First-principles data

r2SCAN predicts that a neutral Cu vacancy (VCu) (site 2 of 4) in orthorhombic Ag2Cu7Al3 (Imm2, No. 44) (36-atom cell) has an electronic density of states near the Fermi level (within about 0.4 eV) of 0.259 states/eV per atom.
WC predicts that Mn4PdNi5 (Pmmm) has an electronic density of states near the Fermi level (within about 0.4 eV) of 0.965 states/eV per atom, a near-E_F spin polarization of 3.55 % and a largest local magnetic moment (spin contribution) of 3.360 Bohr magnetons.
r2SCAN predicts that monoclinic Y4SiGeTe2 (P2/m, No. 10) has an electronic density of states near the Fermi level (within about 0.4 eV) of 0.158 states/eV per atom.
r2SCAN predicts that Ru-site Fe (FeRu) in L21 NbRu2Al (1 in 16) has an electronic density of states near the Fermi level (within about 0.4 eV) of 0.073 states/eV per atom.
SG4 predicts that a neutral Zn-on-P antisite (5-fold site) in Ca2Ir4ZnP3 (P-4m2) (30-atom cell) has an electronic density of states near the Fermi level (within about 0.4 eV) of 0.367 states/eV per atom.
MS-B86bl gives a neutral Ag vacancy (VAg) in orthorhombic ScPdAg (Cmcm, No. 63) (36-atom cell) an electronic density of states near the Fermi level (within about 0.4 eV) of 0.471 states/eV per atom.
HISS predicts that a neutral Sc vacancy (11-fold site) in Sc6PtSe2 (P-62m) (27-atom cell) has an electronic density of states near the Fermi level (within about 0.4 eV) of 0.625 states/eV per atom.
PBEsol predicts that tetragonal SrRhSn (P4/nmm, No. 129) has an electronic density of states near the Fermi level (within about 0.4 eV) of 0.710 states/eV per atom.
PBEsol gives Ta-site Pb (PbTa) (next to 13 Mn and 3 Ta) in trigonal TaMn3 (P3m1, No. 156) (1 in 9) (remark: not the ground state; doubtful) an electronic density of states near the Fermi level (within about 0.4 eV) of 1.278 states/eV per atom, a near-E_F spin polarization of -7.56 %, a total magnetization of the cell of 4.078 Bohr magnetons and a largest local magnetic moment (spin contribution) of 2.708 Bohr magnetons.
HISS predicts that tetragonal TiNbCN (I41md, No. 109) has an electronic density of states near the Fermi level (within about 0.4 eV) of 0.246 states/eV per atom.
Experimentally, MnGaGe (P4/nmm) has an ordered moment of 1.66 μB (Cu2Sb type, for Mn, M(I) site). LDA gives MnGaGe (P4/nmm) an electronic density of states near the Fermi level (within about 0.4 eV) of 0.634 states/eV per atom, a near-E_F spin polarization of -45.15 % and a largest local magnetic moment (spin contribution) of 1.600 Bohr magnetons.
HSEsol gives Ni-site Zn (ZnNi) in cubic MoPtNi4 (F-43m, No. 216) (1 in 16) an electronic density of states near the Fermi level (within about 0.4 eV) of 0.531 states/eV per atom.
r2SCAN+SOC predicts that tetragonal Hf2ZrNi (P4/mmm, No. 123) has an electronic density of states near the Fermi level (within about 0.4 eV) of 0.930 states/eV per atom.
r2SCAN gives Al-site In (InAl) (next to 6 Al, 2 Ir and 5 Pd) in rhombohedral IrPd3Al4 (R3, No. 146) (1 in 16) an electronic density of states near the Fermi level (within about 0.4 eV) of 0.366 states/eV per atom.
HSE06 gives Pd-site Ag (AgPd) in orthorhombic PdNiCuSn (Pmmm, No. 47) (12.5% Ag) an electronic density of states near the Fermi level (within about 0.4 eV) of 0.317 states/eV per atom.
TM gives hexagonal ScZrSnC (P-6m2, No. 187) an electronic density of states near the Fermi level (within about 0.4 eV) of 0.360 states/eV per atom.